{"compound": "Te-doped InAs (F-43m, 6.6×10²⁰ cm⁻³, 3.7% of As sites substituted)", "system": "periodic impurity array (q = 0), undoped r2SCAN+rVV10 latt. params., w/o SOC", "method": "TASK on r²SCAN geometries", "remark": "not checked against measurements", "electron–dopant coupling strength (RMS matrix element × cell volume, Δk = 0.60 Å⁻¹, 1.21 eV from the CB edge) [eV Å³]": 28}
{"compound": "hexagonal ZnO (P63mc) with S substituting for 6.25% of the O atoms (2.6×10²¹ cm⁻³)", "system": "neutral dopants arranged periodically, fixed undoped r2SCAN cell, without spin-orbit interaction", "method": "HSE06 on r²SCAN geometries", "remark": "not checked against measurements", "electron–dopant coupling strength (RMS matrix element × cell volume, Δk = 0.60 Å⁻¹, 1.05 eV from the CB edge) [eV Å³]": 42}
{"compound": "ZnO (P63mc) with Sc on 6.25% of the Zn sites (2.6×10²¹ cm⁻³)", "system": "periodic array of neutral dopants, at the undoped r2SCAN lattice, no spin-orbit coupling", "method": "TASK on r²SCAN geometries", "remark": "not checked against measurements", "electron–dopant coupling strength (RMS matrix element × cell volume, Δk = 0.60 Å⁻¹, 1.05 eV from the CB edge) [eV Å³]": 21}
{"compound": "Sn-doped Si (Fd-3m, 9.2×10²⁰ cm⁻³, 1.85 at.% substitutional Sn)", "system": "neutral dopants arranged periodically, fixed undoped r2SCAN cell, without spin-orbit interaction", "method": "TASK on r²SCAN geometries", "remark": "not checked against measurements", "electron–dopant coupling strength (RMS matrix element × cell volume, Δk = 1.09 Å⁻¹, 0.14 eV from the CB edge) [eV Å³]": 10}
{"compound": "GaAs (F-43m) with 6.25% of the Ga atoms replaced by Al (1.4×10²¹ cm⁻³)", "system": "neutral dopants arranged periodically, fixed undoped r2SCAN cell, without spin-orbit interaction", "method": "r²SCAN", "remark": "not checked against measurements", "electron–dopant coupling strength (RMS matrix element × cell volume, Δk = 1.11 Å⁻¹, 0.41 eV from the CB edge) [eV Å³]": 37}
{"compound": "N-doped SiGe (F-43m, 3.7×10²⁰ cm⁻³, 1.56% of Si sites substituted)", "system": "non-SOC calculation, ordered alloy host at its undoped r2SCAN lattice constants, periodic neutral impurity array", "method": "TASK on r²SCAN geometries", "remark": "not checked against measurements", "electron–dopant coupling strength (RMS matrix element × cell volume, Δk = 0.57 Å⁻¹, 0.04 eV from the CB edge) [eV Å³]": 160}
{"compound": "GaN (space group P6_3mc) doped with 9.2×10²⁰ cm⁻³ of S replacing 2.08% of the N atoms", "system": "neutral dopants arranged periodically, fixed undoped r2SCAN cell, without spin-orbit interaction", "method": "HSE06 on r²SCAN geometries", "remark": "not checked against measurements", "electron–dopant coupling strength (RMS matrix element × cell volume, Δk = 0.61 Å⁻¹, 1.21 eV from the CB edge) [eV Å³]": 44}
{"compound": "GaN (space group P6_3mc) doped with 9.2×10²⁰ cm⁻³ of Ge replacing 2.08% of the Ga atoms", "system": "neutral dopants arranged periodically, fixed undoped r2SCAN cell, without spin-orbit interaction", "method": "LAK on r²SCAN geometries", "remark": "not checked against measurements", "electron–dopant coupling strength (RMS matrix element × cell volume, Δk = 0.61 Å⁻¹, 1.21 eV from the CB edge) [eV Å³]": 68}
{"compound": "3C-SiC (F-43m) with Ge on 0.926% of the C sites (4.5×10²⁰ cm⁻³)", "system": "periodic array of neutral dopants, at the undoped r2SCAN lattice, no spin-orbit coupling", "method": "TASK on r²SCAN geometries", "remark": "not checked against measurements", "electron–dopant coupling strength (RMS matrix element × cell volume, Δk = 1.44 Å⁻¹, 0.00 eV from the CB edge) [eV Å³]": 68}
{"compound": "β-Ga2O3 (C2/m) with Cl on 1.67% of the O sites (9.5×10²⁰ cm⁻³)", "system": "periodic array of neutral dopants, site beside 3 Ga (1 of them tetrahedral), at the undoped r2SCAN lattice, no spin-orbit coupling", "method": "TASK on r²SCAN geometries", "remark": "not checked against measurements", "electron–dopant coupling strength (RMS matrix element × cell volume, Δk = 0.67 Å⁻¹, 1.19 eV from the CB edge) [eV Å³]": 40}
{"compound": "β-Ga2O3 (space group C2/m) doped with 6.3×10²⁰ cm⁻³ H substituting for 1.11% of the O", "system": "charge-neutral periodic doping, site bonded to 3 gallium atoms (1 tetrahedral), cell fixed to the undoped r2SCAN lattice, dopant site symmetry m, no spin-orbit interaction", "method": "TASK on r²SCAN geometries", "remark": "not checked against measurements; another form is close in energy, and other methods may prefer it", "electron–dopant coupling strength (RMS matrix element × cell volume, Δk = 0.56 Å⁻¹, 0.92 eV from the CB edge) [eV Å³]": 170}
{"compound": "3C-SiC (F-43m) with P on 1.56% of the C sites (7.6×10²⁰ cm⁻³)", "system": "periodic array of neutral dopants, at the undoped r2SCAN lattice, no spin-orbit coupling", "method": "r²SCAN", "remark": "not checked against measurements", "electron–dopant coupling strength (RMS matrix element × cell volume, Δk = 1.44 Å⁻¹, 0.00 eV from the CB edge) [eV Å³]": 75}